CdPd3O4 (space group Pm-3n) | DFT (r2SCAN) | imaginary dielectric function ε2 (interband only) at 0.5 eV: 19 | imaginary dielectric function ε2 (interband only) at 0.75 eV: 7.7 | imaginary dielectric function ε2 (interband only) at 1 eV: 6.6 | imaginary dielectric function ε2 (interband only) at 1.25 eV: 13 | imaginary dielectric function ε2 (interband only) at 1.5 eV: 12 | imaginary dielectric function ε2 (interband only) at 2 eV: 12
NdNi2Sb2 (space group I4/mmm) | DFT (r2SCAN) | imaginary dielectric function ε2 (interband only) at 0.5 eV: 27 | imaginary dielectric function ε2 (interband only) at 0.75 eV: 34 | imaginary dielectric function ε2 (interband only) at 1 eV: 28 | imaginary dielectric function ε2 (interband only) at 1.25 eV: 23 | imaginary dielectric function ε2 (interband only) at 1.5 eV: 20 | imaginary dielectric function ε2 (interband only) at 2 eV: 16
PdCuAu14 (space group P4/mmm) | DFT (r2SCAN) | imaginary dielectric function ε2 (interband only) at 0.5 eV: 31 | imaginary dielectric function ε2 (interband only) at 0.75 eV: 8.2 | imaginary dielectric function ε2 (interband only) at 1 eV: 3.7 | imaginary dielectric function ε2 (interband only) at 1.25 eV: 2.9 | imaginary dielectric function ε2 (interband only) at 1.5 eV: 5.1 | imaginary dielectric function ε2 (interband only) at 2 eV: 6.3
Ca2Ni2Ge3 (space group Cmcm) | DFT (r2SCAN) | imaginary dielectric function ε2 (interband only) at 0.5 eV: 36 | imaginary dielectric function ε2 (interband only) at 0.75 eV: 25 | imaginary dielectric function ε2 (interband only) at 1 eV: 23 | imaginary dielectric function ε2 (interband only) at 1.25 eV: 25 | imaginary dielectric function ε2 (interband only) at 1.5 eV: 21 | imaginary dielectric function ε2 (interband only) at 2 eV: 12
La3IrPd2 (space group Cmmm) | DFT (r2SCAN) | imaginary dielectric function ε2 (interband only) at 0.5 eV: 46 | imaginary dielectric function ε2 (interband only) at 0.75 eV: 15 | imaginary dielectric function ε2 (interband only) at 1 eV: 12 | imaginary dielectric function ε2 (interband only) at 1.25 eV: 18 | imaginary dielectric function ε2 (interband only) at 1.5 eV: 20 | imaginary dielectric function ε2 (interband only) at 2 eV: 19
HfNbSi (space group Pnma) | DFT (r2SCAN) | imaginary dielectric function ε2 (interband only) at 0.5 eV: 52 | imaginary dielectric function ε2 (interband only) at 0.75 eV: 46 | imaginary dielectric function ε2 (interband only) at 1 eV: 35 | imaginary dielectric function ε2 (interband only) at 1.25 eV: 32 | imaginary dielectric function ε2 (interband only) at 1.5 eV: 25 | imaginary dielectric function ε2 (interband only) at 2 eV: 21
MgAu5Ga (space group P4/mmm) | DFT (r2SCAN) | imaginary dielectric function ε2 (interband only) at 0.5 eV: 69 | imaginary dielectric function ε2 (interband only) at 0.75 eV: 43 | imaginary dielectric function ε2 (interband only) at 1 eV: 21 | imaginary dielectric function ε2 (interband only) at 1.25 eV: 22 | imaginary dielectric function ε2 (interband only) at 1.5 eV: 18 | imaginary dielectric function ε2 (interband only) at 2 eV: 9.9
BaRhSn (space group P4/nmm) | DFT (r2SCAN) | imaginary dielectric function ε2 (interband only) at 3 eV: 7.9 | imaginary dielectric function ε2 (interband only) at 5 eV: 4.7
DyMo6Se8 (space group R-3) | DFT (r2SCAN) | imaginary dielectric function ε2 (interband only) at 0.5 eV: 8.4 | imaginary dielectric function ε2 (interband only) at 0.75 eV: 4.0 | imaginary dielectric function ε2 (interband only) at 1 eV: 2.4 | imaginary dielectric function ε2 (interband only) at 1.25 eV: 3.0 | imaginary dielectric function ε2 (interband only) at 1.5 eV: 5.2 | imaginary dielectric function ε2 (interband only) at 2 eV: 12
MgPd5P2 (space group Immm) | DFT (r2SCAN) | imaginary dielectric function ε2 (interband only) at 0.5 eV: 71 | imaginary dielectric function ε2 (interband only) at 0.75 eV: 49 | imaginary dielectric function ε2 (interband only) at 1 eV: 33 | imaginary dielectric function ε2 (interband only) at 1.25 eV: 23 | imaginary dielectric function ε2 (interband only) at 1.5 eV: 16 | imaginary dielectric function ε2 (interband only) at 2 eV: 15
MoFe3 (space group P4/mmm) | DFT (r2SCAN) | imaginary dielectric function ε2 (interband only) at 3 eV: 24 | imaginary dielectric function ε2 (interband only) at 5 eV: 9.2
Hf2NiP2 (space group P63/mmc) | DFT (r2SCAN) | imaginary dielectric function ε2 (interband only) at 0.5 eV: 37 | imaginary dielectric function ε2 (interband only) at 0.75 eV: 43 | imaginary dielectric function ε2 (interband only) at 1 eV: 38 | imaginary dielectric function ε2 (interband only) at 1.25 eV: 31 | imaginary dielectric function ε2 (interband only) at 1.5 eV: 26 | imaginary dielectric function ε2 (interband only) at 2 eV: 20
V4WCr3 (space group Pmmm) | DFT (r2SCAN) | imaginary dielectric function ε2 (interband only) at 3 eV: 28 | imaginary dielectric function ε2 (interband only) at 5 eV: 11
Mg5PtAg4 (space group P4/mmm) | DFT (r2SCAN) | imaginary dielectric function ε2 (interband only) at 3 eV: 4.6 | imaginary dielectric function ε2 (interband only) at 5 eV: 2.8
HfZn (space group Pm-3m) | DFT (r2SCAN) | imaginary dielectric function ε2 (interband only) at 0.5 eV: 39 | imaginary dielectric function ε2 (interband only) at 0.75 eV: 35 | imaginary dielectric function ε2 (interband only) at 1 eV: 29 | imaginary dielectric function ε2 (interband only) at 1.25 eV: 23 | imaginary dielectric function ε2 (interband only) at 1.5 eV: 28 | imaginary dielectric function ε2 (interband only) at 2 eV: 27
TiNi4Cu (space group F-43m) | DFT (r2SCAN) | imaginary dielectric function ε2 (interband only) at 0.5 eV: 55 | imaginary dielectric function ε2 (interband only) at 0.75 eV: 98 | imaginary dielectric function ε2 (interband only) at 1 eV: 57 | imaginary dielectric function ε2 (interband only) at 1.25 eV: 53 | imaginary dielectric function ε2 (interband only) at 1.5 eV: 47 | imaginary dielectric function ε2 (interband only) at 2 eV: 22